DFT results

## WZnCd2O6 in P2_1/c, monoclinic, (010) slab, 5.5 Å thick film
HSE06 results
electron affinity: 3.6 eV

## Cu2ScY in P4/mmm, tetragonal, (110) slab, 7.0 Å thick film
r2SCAN+SOC results
E_vac − EF: 3.3 eV

## YSc2AlInN5 in C2/m
SevenNet-0 (machine-learned potential) results
volume per atom: 12 Å^3/atom

## stannite-type ZnCu2GeTe4, germanium-site lead (Pb_Ge), 1/4 substitution
LDA results
calculated energy gap between occupied and unoccupied states: 0.000 eV

## Al2NiO4 in I4_1/amd, tetragonal, aluminum-site antimony (Sb_Al), 1/8 substitution
PBEsol+DMFT results
largest paramagnetic-state d-shell local moment at long times: 1.932 Bohr magnetons
largest instantaneous d-electron local moment: 1.955 Bohr magnetons

## Sn2SrSe3 in P-3m1, trigonal, neutral selenium vacancy defect (Vac_Se) (next to 6 Sn), supercell size: 24 atoms
HSE06 results
calculated widest band gap in the vicinity of the Fermi level: 1.043 eV
calculated energy gap between occupied and unoccupied states: 1.043 eV

## CrRbI3 in C2/m, monoclinic, (100) slab, 20.4 Å thick film
HSE12 results
highest spin moment of any atom: 3.861 Bohr magnetons

## Ag4Au5Ge in P4/mmm, tetragonal, (101) slab, 8.6 Å thick film
PBEsol+D3(BJ) results
calculated band gap: 0.0 eV

## Hf2AsP in P6_3/mmc, hexagonal
PBEsol results
mean density of states in a window of roughly ±0.4 eV centred on EF: 0.237 states/eV per atom

## SrO2 in Immm, (100) surface, 10.5 Å film
HISS results
VBM depth below vacuum: 4.8 eV

## WB2 in R-3m, rhombohedral, neutral oxygen interstitial (O_i), 36-atom supercell, B-rich conditions
r2SCAN+rVV10 results
formation energy E_f: 1.0 eV

## Hg2NaRbBr6 in R-3, rhombohedral, (11-20) slab, 10.7 Å thick film
r2SCAN+D3(BJ) results
electron affinity: 4.1 eV

## wurtzite-stannite Cu2HgGeS4 in Pmn21
SG4 results
remark: doubtful: it includes the strain energy of another functional's geometry
formation energy per atom: -0.3 eV atom⁻¹

## Mn3Co, (0001) film, about 8 Å thick
PBEsol results
E_vac − EF: 5.1 eV

## TaNi5 in C2/m, (110) surface, 12.8 Å film
r2SCAN+rVV10 results
E_vac − EF: 4.9 eV

## Bi2NiO6 in Pnnm, orthorhombic, neutral nickel vacancy defect (Vac_Ni), supercell size: 36 atoms
r2SCAN results
mean density of states in a window of roughly ±0.4 eV centred on EF: 0.229 states/eV per atom